{"compound": "tetragonal Cs2LiInBr6", "space_group": "P4/mmm, tetragonal", "system": "P4/mmm-type order, 67% pairs of dissimilar atoms", "method": "optB86b-vdW", "remark": "doubtful: it includes the strain energy of another functional's geometry", "energy relative to the ordered Fm-3m structure [meV/atom]": 26.22}
{"compound": "tetragonal Li2CaSi", "space_group": "P4/mmm, tetragonal", "system": "P4/mmm-type order, 67% pairs of dissimilar atoms", "method": "TPSS", "remark": "doubtful: it includes the strain energy of another functional's geometry", "energy relative to the ordered Fm-3m structure [meV/atom]": 253.7}
{"compound": "Cs2AgBiBr6", "space_group": "P4/mmm", "system": "P4/mmm order with 67% unlike pairs", "method": "SevenNet-0+D3(BJ) (machine-learned potential)", "energy relative to the ordered Fm-3m structure [meV/atom]": 27.73}
{"compound": "tetragonal Cs2HgSe", "space_group": "P4/mmm, tetragonal", "system": "P4/mmm-type order, 67% pairs of dissimilar atoms", "method": "GGA-PBEsol", "energy relative to the ordered Fm-3m structure [meV/atom]": 88.79}
{"compound": "tetragonal Rb2ScAgBr6", "space_group": "P4/mmm, tetragonal", "system": "P4/mmm-type order, 67% pairs of dissimilar atoms", "method": "HSE", "remark": "doubtful: it includes the strain energy of another functional's geometry", "energy relative to the ordered Fm-3m structure [meV/atom]": 23.73}
{"compound": "tetragonal Pb2HfNbO6", "space_group": "P4/mmm, tetragonal", "system": "P4/mmm-type order, 33% pairs of dissimilar atoms", "method": "PET-OMAD-S (machine-learned potential)", "energy relative to the ordered Fm-3m structure [meV/atom]": -10.85}
{"compound": "Cs2NaLaCl6", "space_group": "P4/mmm", "system": "P4/mmm order with 33% unlike pairs", "method": "PET-OMAD-S+D3(BJ) (machine-learned potential)", "energy relative to the ordered Fm-3m structure [meV/atom]": 56.66}
{"compound": "tetragonal Cs2PbSnBr6", "space_group": "P4/mmm, tetragonal", "system": "P4/mmm-type order, 67% pairs of dissimilar atoms", "method": "HSEsol", "remark": "doubtful: it includes the strain energy of another functional's geometry", "energy relative to the ordered Fm-3m structure [meV/atom]": 0.144}
{"compound": "tetragonal Ca2TiSiO6", "space_group": "P4/mmm, tetragonal", "system": "P4/mmm-type order, 67% pairs of dissimilar atoms", "method": "GGA-PBEsol", "energy relative to the ordered Fm-3m structure [meV/atom]": 29.69}
{"compound": "tetragonal Sr2ZrTiO6", "space_group": "P4/mmm, tetragonal", "system": "P4/mmm-type order, 67% pairs of dissimilar atoms", "method": "GGA-PBEsol", "energy relative to the ordered Fm-3m structure [meV/atom]": 15.28}
{"compound": "tetragonal CLYC", "space_group": "P4/mmm, tetragonal", "system": "P4/mmm-type order, 67% pairs of dissimilar atoms", "method": "r²SCAN", "energy relative to the ordered Fm-3m structure [meV/atom]": 43.55}
{"compound": "tetragonal Sr2FeOsO6", "space_group": "P4/mmm, tetragonal", "system": "P4/mmm-type order, 33% pairs of dissimilar atoms", "method": "GGA-PBE", "remark": "doubtful: the reference from which the result counts may be unsound", "energy relative to the ordered Fm-3m structure [meV/atom]": -105.3}
{"compound": "tetragonal LiPdGa2", "space_group": "P4/mmm, tetragonal", "system": "P4/mmm-type order, 33% pairs of dissimilar atoms", "method": "SevenNet-l3i5 (machine-learned potential)", "energy relative to the ordered Fm-3m structure [meV/atom]": 36.74}
{"compound": "tetragonal Pb2TiSnO6", "space_group": "P4/mmm, tetragonal", "system": "P4/mmm-type order, 33% pairs of dissimilar atoms", "method": "GGA-PBE", "energy relative to the ordered Fm-3m structure [meV/atom]": 11.99}
{"compound": "cubic LiAg2Sn", "space_group": "Pm-3m, cubic", "method": "DFT-LDA", "remark": "doubtful: it includes the strain energy of another functional's geometry", "energy relative to the ordered Fm-3m structure [meV/atom]": 67.88}
{"compound": "tetragonal Ba2FeTeO6", "space_group": "P4/mmm, tetragonal", "system": "P4/mmm-type order, 33% pairs of dissimilar atoms", "method": "BLYP+U", "remark": "doubtful: it includes the strain energy of another functional's geometry", "energy relative to the ordered Fm-3m structure [meV/atom]": 55.04}
{"compound": "BaCaTi2O6", "space_group": "P4/mmm", "system": "P4/mmm order with 67% unlike pairs", "method": "rigid-ion Morse (force field)", "energy relative to the ordered Fm-3m structure [meV/atom]": -9.888}